Calculated properties

Within r²SCAN+SOC, a (001) slab of LaRuIn4 [Pmma] (22.2 Å thick layer) (remark: doubtful: it includes the strain energy of another functional's geometry) is found to have an E_surf of 0.99 J/m2. Within WC, Li substituting for Ni in wolframite-type NiMoO4 [P2/c] (1 in 4) (remark: not the ground state) is found to have a total magnetic moment per cell of 5.035 Bohr magnetons and a maximum site-projected spin moment of 1.255 Bohr magnetons. Within DFT (PBEsol), the (10-10) surface of VFeSb [P63/mmc] (11.3 Å film) (remark: doubtful) is found to have a density of states N(E) averaged over approximately E_F ± 0.2 eV of 1.122 states/eV per atom, a spin polarization near the Fermi level of -15.87 % and a maximum site-projected spin moment of 2.398 Bohr magnetons. The neutral Ti vacancy (site 2 of 3) in MgTi5Ni6 [C2/m] (24-atom supercell, elemental reference states) was studied in DFT (LDA) (remark: doubtful: it includes the strain energy of another functional's geometry), where its energy of formation equals 2.32 eV.